First-principles data

S/Ni(111) with 19.2 S atoms nm⁻² adsorbed on the originally clean surface, reaction S(g) → S(surface), 0.62 nm² cell / rev-vdW-DF2//r²SCAN+rVV10 (remark: r2SCAN+rVV10 missed its lab check; a rebuilt layer, which a real surface needn't reach; its electronic state is in doubt) / average ΔE of reaction over the coverage range from zero to the present coverage: -4.34 eV
amorphous SiO2 with 4.1 OH per nm², band of the O-H stretch of OH bonded to Si (one mode per cell) at the reacting site after the step O-H* + SiH3(NiPr2) → O-SiH3* + HNiPr2, 1.5 nm² cell / r²SCAN+rVV10 (remark: one small patch, and a learned potential made the glass; the product may have lower forms) / average length of the stretching bonds: 0.963 angstrom / axial component of the bond's Cartesian interatomic force constant: 48.4 eV/Å²
amorphous In-Ga oxide (In:Ga = 1:2), O atom (bonded to 1 In and 2 Ga; 3.01 Å from the defect) at an O vacancy (charge 0; the missing O was bonded to 1 In and 2 Ga; nearest metals Ga at 1.6 Å, Ga at 1.8 Å, In at 2.2 Å, Ga at 3.2 Å and Ga at 3.5 Å) / r²SCAN (remark: such values missed their lab check; a learned potential made the glass) / oxygen-17 quadrupolar coupling C_Q: 4.07 MHz / quadrupolar asymmetry parameter η_Q: 0.33
adsorption system of ZnCl2 on hydroxylated Al2O3(0001) (α phase), 15.3 bridging OH nm^-2, coverage 0.73 per nm², intact / r²SCAN+rVV10 / E_def(surface): 0.60 eV / adsorbate distortion energy: 1.01 eV / adsorbate-surface interaction energy E_int at the adsorbed geometry: -3.53 eV / E_ads,nl (nonlocal dispersion part of the adsorption energy): -0.32 eV / adsorption-induced change in zero-point energy: 0.02 eV / ω_max of the adsorbate (harmonic): 357 1/cm
Al(CH3CH(CH2)CH3)2(acac)* → Al(CH3CH(CH2)CH3)2* + acac* on the Al/Ir-terminated IrAl(110) surface, acac: acetylacetonate / optB88-vdW//rev-vdW-DF2 (remark: this method puts whole depositions too far uphill) / Δ_rE for separately adsorbed species: 0.26 eV
C at the Σ5 (001) twist GB in fcc Rh, one solute atom per 0.72 nm² / GGA-PBEsol (remark: only its sign in r2SCAN was checked against measurements) / Rice-Wang change in cleavage work per impurity atom (negative when embrittling), impurity at its minimum-energy site on either cleaved surface: -0.97 eV
Pt(MeCp)Me3 adsorbed on bare Ru(0001), coverage 0.99 per nm², intact / r²SCAN+rVV10 (remark: partly dissociated, with a bond stretched by over 18%; at best metastable, as a reacted form is lower in r2SCAN+rVV10) / min. d(Pt–Ru), adsorbate Pt to surface Ru: 2.90 angstrom / min. d(C–Ru), adsorbate C to surface Ru: 2.18 angstrom / min. d(H–Ru), adsorbate H to surface Ru: 1.84 angstrom / maximum change in Pt–C bond length upon adsorption: 0.637 angstrom / maximum change in C–H bond length upon adsorption: 0.100 angstrom / largest Δd(C-C) on adsorption: 0.067 angstrom
scandium tribromide in No. 148 / optB88-vdW//rev-vdW-DF2 (remark: not checked against measurements; has imaginary modes) / enthalpy of formation at 298 K from solid Sc and Br2 gas at 1 bar (harmonic approximation): -2.067 eV per atom
gas-phase reaction SbBr3 + HF → SbFBr2 + HBr / PBE0-D3(BJ) (remark: not checked against measurements; the barrier from the reactants' complex may be much higher) / single-step enthalpy of the transition state relative to separated reactants at 298 K: 55.4 kJ/mol / ΔS^‡ of the elementary step at 298 K and 1 bar, vs. separated reactants: -133 J/(mol K)
initially bare anatase TiO2(101), after replacing 2.6 O per nm² by S, 1.16 nm² cell / r²SCAN+rVV10 / broken back-bond count per simulation cell: 0.0
V_O near the a-Al2O3/a-In3GaZn2O8 interface, 1.7 Å into the amorphous In3GaZn2O8 from interface 2, total charge +2, reaction: H in the O vacancy + H on a nearby anion → the vacancy + H2 / HSE (remark: one path at one site in one model; may include a change elsewhere in the stack; not checked against measurements) / forward activation energy: 1.41 eV
titanium diboride in No. 191, neutral Ti monovacancy (VTi), removed Ti referred to the pure element / r²SCAN+rVV10 on rescaled r²SCAN geometries (remark: not checked against measurements) / formation energy: 5.31 eV
amorphous In-Zn oxide (In:Zn = 5:1), O atom (bonded to 4 In at 2.07 to 2.20 Å), defect-free, quenched sample 1 / r²SCAN with semicore states (remark: such values missed their lab check; a learned potential made the glass) / oxygen-17 quadrupolar coupling C_Q: -2.92 MHz
gaseous Mg(thd)⁻, singlet, anion of: (2,2,6,6-tetramethyl-3,5-heptanedionato)magnesium / B2GP-PLYP-D3(BJ)//ωB97X-D3(BJ) / relative electronic energy of the triplet (singlet = 0): 0.38 eV
Si0.5Ge0.5(100), with OH on each dimer's Si and H on its Ge, on alternate sides of the row, reaction BuSH → SBu* + H* (by S-H scission, opening one of the surface's Si-Ge bonds; BuSH = butanethiol), 1.22 nm² cell / r²SCAN+rVV10 (remark: this method missed its lab check on barriers; one random arrangement of the alloy) / reaction barrier from the adsorbed state: 1.24 eV / saddle-point energy relative to the isolated reactants: 0.56 eV
ZrO2(-111) (monoclinic, hydroxylated, bridging OH at 4.5 nm⁻²), Si atom (in SiH2; bonded to 2 H, and to 2 O of the surface) of reacted SiH2Cl2 (split into SiH2 (on O) and 2 × Cl (on Zr)), coverage 0.75 per nm² / PBEsol ΔSCF on r²SCAN+rVV10 geometries (remark: not checked against measurements; other products may be lower) / Si 2p3/2 XPS chemical shift vs. Si bonded to 2 H and 2 Cl in SiH2Cl2 vapor: -2.54 eV
amorphous Si3N4 with 4.3 NH2 and 4.3 NH per nm², reaction Si(OH)(OtBu)3 → C12H27O4Si* + H* (by O-H scission, opening one of the surface's Si-N bonds; Si(OH)(OtBu)3 = tris(tert-butoxy)(hydroxy)silane), 1.16 nm² cell / r²SCAN+rVV10 (remark: not checked against measurements; its edge-sharing tetrahedra may be unusually reactive; one patch of a glass that a learned potential made; the slab has a lower form) / reaction energy with the products still adsorbed and the surface annealed, referenced to the separated reactants: -1.85 eV
c-elemental silicon, Si vacancy (VSi), in its lowest form at each charge / HSE (remark: the spin is unsure; a charge isn't stable at this strain) / ε(+1/0) − E_VBM at ΔV/V = -1.5% (hydrostatic): -0.014 eV / (+1/0) charge transition level above the VBM at -1% strain under uniaxial stress along [110], most favorable defect orientation: -0.030 eV
InPdLi2 in No. 216, (001) top surface, current in that plane and perpendicular to [110], single crystal with fully diffuse surfaces / r²SCAN + a Boltzmann size-effect model (remark: not checked against measurements; its bulk resistivity comes from a calculation that missed its lab check) / line resistivity at 295 K (5 nm CD, aspect ratio 1): 26.6 μΩ-cm / line resistivity at 295 K (10 nm CD, aspect ratio 1): 17.2 μΩ-cm / line resistivity at 295 K (20 nm CD, aspect ratio 1): 12.5 μΩ-cm
GaAs(001)-β2(2×4), clean, reaction Al(CH3)3(g) → Al(CH3)2* + CH3* (dissociative adsorption) at the two atoms of one dimer (bare As and bare As), the dimer is a top one, 2.55 nm² cell / r²SCAN+rVV10 (remark: not checked against measurements) / adsorption energy before reaction (negative if bound): -1.19 eV / energy of reaction, from isolated reactants to product: -1.31 eV
isolated neutral F–I atom pair, lowest electronic state found, spin-unrestricted / scalar-relativistic r²SCAN / number of excess majority-spin electrons at a distance of 1.1 Å: 0.00 / number of excess majority-spin electrons at a distance of 1.2 Å: 0.00 / number of excess majority-spin electrons at a distance of 1.3 Å: 0.00 / number of excess majority-spin electrons at a distance of 1.4 Å: 0.00 / number of excess majority-spin electrons at a distance of 1.5 Å: 0.00 / number of excess majority-spin electrons at a distance of 1.6 Å: 0.00
decomposition of *CCCCC to *CCCC and *C over γ-TiAl(110) with Al termination / optB88-vdW//rev-vdW-DF2 (remark: not checked against measurements) / Δ_rE for separately adsorbed species: 0.32 eV
gas-phase reaction SiCl3N(C(CH3)(NCH(CH3)2))(CH(CH3)2) → SiCl3NHCH(CH3)2 + CH3CH(CH3)NCCH2 / r²SCAN-D4//PBE0-D3(BJ) (remark: not checked against measurements) / enthalpy change for the reaction at 298 K: 134.1 kJ/mol
substitutional Cu on one Si site 1.5 Å below the Si-terminated IrSi(011) surface, axes b < a < c / RPBE on rescaled rev-vdW-DF2 geometries (remark: the same calculation in rev-vdW-DF2 missed its lab check on pure metals) / substitutional formation energy E_form (Cu supplied by solid copper, Si removed to solid silicon): 2.39 eV / E_seg (vs. equivalent site 4.5 Å deep, negative when this site is preferred): -0.17 eV
GaAs (F-43m) with Te on 3.12% of the As sites (6.9×10²⁰ cm⁻³), periodic array of neutral dopants, at the undoped r2SCAN lattice, no spin-orbit coupling / HSE06 on r²SCAN geometries (remark: not checked against measurements) / energy of the L valley above the CBM (undoped): 0.411 eV / change in L-valley energy upon doping, measured from the conduction band edge: -0.025 eV
Si44N62H26 model of a-SiN:H with 20% hydrogen content, one CH4 molecule, at one cell's bottleneck, in a ring of 9 Si and 9 N atoms, centred 1.23 Å from the nearest atom of the undisturbed glass, closest contact H to H 1.59 Å / rev-vdW-DF2 on r²SCAN+rVV10 geometries (remark: not checked against measurements; the glass is a bond-switching model) / permeation activation energy E_P (maximum along the most favorable pathway through the glass, measured from the free gas): 3.36 eV / diffusion energy barrier ΔE_diff (top of the easiest pathway through the glass, with the lowest-energy site as zero): 2.98 eV
isolated neutral Ar–Br atom pair, lowest electronic state found, positive if the Br end is positive / scalar-relativistic r²SCAN / dipole moment at a separation of 1.8 Å: -2.27 D / dipole moment at a separation of 2 Å: -2.17 D / dipole moment at a separation of 2.2 Å: -1.89 D / dipole moment at a separation of 2.4 Å: -1.55 D / dipole moment at a separation of 2.6 Å: -1.19 D / dipole moment at a separation of 2.8 Å: -0.87 D
the reaction Al(CH3)2* + TaBr5* → Al(CH3)2Br* + TaBr4* on Al-terminated Al3Ta(110) / harmonic transition-state theory on r²SCAN+rVV10//rev-vdW-DF2 (remark: the same calculation in rev-vdW-DF2 missed its lab check on barriers) / lg(k_rev/s⁻¹) at 300 °C, site-normalised, unit coverages: -0.6
surface reaction SiH3OC(CH3)(CHC(CH3)(O))(ads) → SiH2OC(CH3)(CHC(CH3)(O))(ads) + H(ads) on MnP-type RhSi(011) with Si termination (lattice parameters b < a < c) / harmonic transition-state theory on RPBE//rev-vdW-DF2 (remark: a lower, chelated state may have been missed; the saddle is mainly another motion than the bond's breaking) / log10 k_fwd (s⁻¹) at 200 °C: 12.4 / log10 k_fwd (s⁻¹) at 300 °C: 12.4 / log10 k_fwd (s⁻¹) at 400 °C: 12.5
FeSi-type ruthenium monosilicide, Sb replacing Si (SbSi) / r²SCAN with HSE06 band edges (remark: an unsure finite-size correction; a level near a band edge may be too shallow; spin-orbit coupling matters here, and is left out; may be too deep; only probably shallow; this method missed its lab check) / (1+/0) CTL above the VBM: 0.64 eV / (1+/0) CTL below the CBM: 0.10 eV
silicon carbodiimide nitride in No. 41, B interstitial (B_i) / r²SCAN with HSE06 band edges (remark: a lower state may be missing; the host's gap may be too narrow) / (1+/0) CTL above the VBM: 2.82 eV / (1+/0) CTL below the CBM: 2.95 eV / (0/1−) CTL above the VBM: 3.52 eV / (0/1−) CTL below the CBM: 2.26 eV / (1−/2−) CTL above the VBM: 4.08 eV / (1−/2−) CTL below the CBM: 1.70 eV
wurtzite GaN with Li on 8.33% of the cation sites and Hf on 16.7% of the cation sites, stress-free, one quasi-random Ga36Hf8Li4N48 cell, single domain / GGA-PBEsol (remark: the same calculation in r2SCAN+rVV10 missed its lab check) / piezoelectric tensor component d33: 9.4 pm/V / piezoelectric tensor component d31: -3.5 pm/V / piezoelectric tensor component d15: -3.9 pm/V / effective d33,f of a film clamped by its substrate, along c: 6.45 pm/V